Calculated properties

[B2GP-PLYP-D3(BJ)//ωB97X-D3(BJ)] dissociative electron ionisation of isolated AlCl2(OH) (products: AlCl2, OH⁺, 2 e⁻) (remark: not checked against measurements): reaction threshold energy from thermochemistry at 0 K = 18.32 eV
[HSE06 on r2SCAN geometries] added Cu atom in a-SiCN:H (H content 21 at.%), Fermi energy at midgap (remark: not checked against measurements; the glass is a bond-switching model; charge or spin leaves the guest in some cells; the guest binds to a flaw of the glass in some cells): minimum-energy charge state q = 0.00 e
[r²SCAN] WSi2 (I4/mmm), C11b structure, in uniaxial strain normal to (100), lateral lattice held: ρv² of the slowest elastic wave at 12% elongation = 104.0 GPa, ρv² of the slowest elastic wave at 15% elongation = 78.9 GPa
[transition-state theory on optB88-vdW//r2SCAN+rVV10] amorphous Al2O3 with 7.2×10¹⁴ OH/cm², reaction [C6H5S]* + MoO2Cl2 → Cl* + [C6H5S]MoO2Cl at a full inhibitor layer of benzenethiol (bound by PhSH + OH* → C6H5S* + H2O; 2.7 per nm²), less one molecule per cell,, 1.11 nm² periodic slab, gas held at 10 Pa (remark: not checked against measurements; from a constrained structure, not a true saddle; one patch of a glass that a learned potential made; the slab has a lower form; the true top may be higher; with estimated vibrations): Arrhenius Ea of the reaction from the adsorbed state at 400 °C = 0.76 eV, log10 of the surface reaction rate constant relative to the adsorbed state, k in s⁻¹, T = 400 °C = 7.5, base-10 logarithm of the reverse rate coefficient in s⁻¹ at 400 °C = 10.0, decadic logarithm of the reaction probability per incident molecule at 400 °C = -0.4
[r2SCAN on a learned potential's geometries] an extra C atom in amorphous WSi2, mean over cells (remark: a learned potential made the glass; too high, as those sites weren't relaxed in DFT): median energy of its other sites above the most stable = 1.92 eV
[r²SCAN] cobalt disilicide (CoSi2) (Fm-3m, cubic), Mn_{Co} defect (remark: not checked against measurements): dissolution energy of Mn with elemental bulk Mn and Co as reference states = 1.37 eV
[r2SCAN+rVV10] amorphous SiO2 with 4.1×10¹⁴ OH/cm², methoxo(methyl)bis(methylcyclopentadienyl)hafnium adsorbed on a full inhibitor layer of acetic acid (bound by AcOH + OH* → C2H3O2* + H2O; 3.4 per nm²), cell footprint 1.45 nm² (remark: not checked against measurements; one patch of a glass that a learned potential made; the slab has a lower form): molecular ΔE_ads (negative for binding) = -0.87 eV
[LAK on r2SCAN geometries] amorphous In-Ga-Zn-O (In:Ga:Zn = 1:3:6), Ga atom (neighbours O at 1.79, 1.84 and 1.87 Å; nearest metal Ga at 2.62 Å; 2.55 Å from the defect) with the most spin in its sphere at an O vacancy (charge +1; the missing O was bonded to 1 Ga and 3 Zn; nearest metals Zn at 2.1 Å, Zn at 2.2 Å, Zn at 2.5 Å, Ga at 2.5 Å and Ga at 3.1 Å) (remark: not checked against measurements; a learned potential made the glass; the isotropic part lacks core polarization; this form is never the stable one in HSE06): isotropic hyperfine parameter for ⁶⁹Ga = 992 MHz, smallest-magnitude principal component of the ⁶⁹Ga HFC tensor = 914 MHz, ⁶⁹Ga hyperfine principal value (intermediate in magnitude) = 920 MHz, ⁶⁹Ga hyperfine principal value (largest in magnitude) = 1143 MHz
[one-shot HSE06 on r2SCAN+rVV10 orbitals and geometries] freestanding (100)-oriented rutile SnO2 (P42/mnm) film 6 cation layers thick, (2×1) cell, 2 HF(ads)/30 Å² on each side (remark: not checked against measurements; sensitive to the arrangement of H): ionisation energy change ΔIE from the bare film (bulk band-edge reference, two-face average) = 0.08 eV
[PBEsol on r2SCAN+rVV10 geometries] rutile TiO2 with 2 La for Ti and 1 O vacancy in 8 formula units, lowest arrangement found, (001) film at +2% biaxial strain, space group P1, the ideal rutile cell's axes a ≤ b (remark: this method missed its lab check; the rutile cell is partly reconstructed): electronic contribution to the permittivity along a = 4.93, ε∞ (E ∥ b) = 5.05, ε∞ along c = 5.48
[rev-vdW-DF2] surface reaction CHC(O)CHO(ads) + O(ads) → CHC(O)CO(ads) + OH(ads) on Cu(111) (remark: not checked against measurements): surface reaction energy ΔE, each adsorbate in its own cell = 0.02 eV
[HSE] 2H-WS2 (P63/mmc), interstitial Zn (remark: a further charge may be stable; a lower state may be missing; this method missed its lab check): most positive thermodynamically stable charge state = 2 e, lowest stable charge state q = 0.00 e
[r2SCAN+rVV10] Co2 cluster adsorbed on clean GaAs(110), putative ground state, reactive adsorption included (remark: this method missed its lab check; an atom lies within the surface; it reacts with the surface, and a lower structure may well be missing): energy gain per atom on clustering of isolated adatoms (positive if clustering is favourable) = 0.36 eV, binding energy per atom relative to free atoms (positive = bound) = 3.46 eV
[GGA-PBEsol] Ni2Ga (P63/mmc), r2SCAN structure (remark: the lattice has imaginary phonons at 295 K in one or more functionals): ballistic-limit conductance per cross-sectional area, current crossing the (0001) plane = 0.451 ×10¹⁵ S/m², ballistic-limit conductance per cross-sectional area, current crossing the (10-10) plane = 0.747 ×10¹⁵ S/m², ballistic-limit conductance per cross-sectional area, current crossing the (11-20) plane = 0.720 ×10¹⁵ S/m², ballistic-limit conductance per cross-sectional area, current crossing the (10-11) plane = 0.647 ×10¹⁵ S/m²
[harmonic transition-state theory on r2SCAN+rVV10//rev-vdW-DF2] loss of one Cl atom from adsorbed SiCl2 to the Mo(110) surface, leaving SiCl* and Cl* (remark: the same calculation in rev-vdW-DF2 missed its lab check on barriers; further bonds break past the saddle): log10(k1/s⁻¹), forward step, T = 200 °C = 12.3, log10(k1/s⁻¹), forward step, T = 300 °C = 12.4, log10(k1/s⁻¹), forward step, T = 400 °C = 12.4, base-10 logarithm of the per-site reverse rate constant in s⁻¹ at 300 °C and unit coverages = -0.5, common logarithm of the reaction probability per molecule striking the surface from the gas at 300 °C = 0.0
[RPBE] a regular Si-Si bond near the interface of Si4O5N2 on Si(001), 0.1 Å into the amorphous Si4O5N2 from interface 2, total charge 0, reaction: Si-Si + H2 → Si-H + H-Si (remark: one path at one site in one model; not checked against measurements): energy of the final state relative to the initial state = 1.08 eV
[r²SCAN] Pca2₁ HfO2 with 3.12% Ba on cation sites, compensated by vacancies on 1.56% of O sites, ε_biax = +3%, (111) film, one Hf31BaO63 SQS, monodomain, axes: 1 long, 3 along P (P = 0 in fluorite) (remark: not checked against measurements): elastic modulus C44 = 74 GPa, elastic modulus C55 = 11 GPa, elastic modulus C66 = 83 GPa
[PBEsol on r2SCAN geometries] rhenium (Re) (P63/mmc, hexagonal), Si_{Re} defect (remark: not checked against measurements): E_sol(Si) vs. bulk Si = -0.10 eV
[ωB97X-D3(BJ)] gaseous SnFI⁻, doublet, anion of: fluoroiodotin: Sn-F internuclear distance = 2.014 Å, Sn-I internuclear distance = 2.828 Å, ∠F–Sn–I = 96 deg
[optB88-vdW//rev-vdW-DF2] loss of one H atom from adsorbed HCOOH to the Co(0001) surface, leaving COOH* and H* (remark: not checked against measurements): surface reaction energy ΔE, each adsorbate in its own cell = -0.35 eV
[HSE06 on r2SCAN geometries] amorphous InGaZnO4 (a-InGaZnO4), Ga atom (bonded to 4 O; 3.14 Å from the defect) at an O vacancy (charge +2; the missing O was bonded to 3 In and 1 Zn; nearest metals Zn at 1.7 Å, In at 2.2 Å, In at 2.3 Å, Ga at 3.1 Å and Ga at 3.3 Å) (remark: such values missed their lab check; a learned potential made the glass; includes a lasting rearrangement of the glass): C_Q (e²qQ/h) of ⁷¹Ga = 11.1 MHz
[transition-state theory on optB88-vdW//r2SCAN+rVV10] amorphous TiO2 with 4.1×10¹⁴ OH/cm², bis(ethylbenzene)molybdenum adsorbed, cell footprint 1.46 nm² (remark: not checked against measurements; an electron probably moves on adsorption; one patch of a glass that a learned potential made; the adsorbed molecule is an ion): Arrhenius Ea for molecular desorption at 250 °C = 1.80 eV, log10(k_des/s⁻¹) for molecular desorption at 150 °C = -3.0, log10(k_des/s⁻¹) for molecular desorption at 250 °C = 1.1, log10(k_des/s⁻¹) for molecular desorption at 350 °C = 3.9, log10(k_des/s⁻¹) for molecular desorption at 450 °C = 5.9
[r²SCAN] Li4La3Ge4 (Immm), r2SCAN structure, axes a < b < c: ballistic-limit conductance per cross-sectional area, current crossing the (111) plane = 0.245 ×10¹⁵ S/m²
[transition-state theory on HSE06-D3(BJ)//r2SCAN+rVV10] clean InP(110) surface, reaction Be (adatom) + In (top layer) → Be (top layer) + In (adatom) (an adatom's exchange into the top layer), cell cross-section 1.47 nm² parallel to the surface (remark: not checked against measurements): log10(k/s⁻¹) at 400 °C = 9.7, log10(k/s⁻¹) at 550 °C = 10.2, log10(k/s⁻¹) at 700 °C = 10.6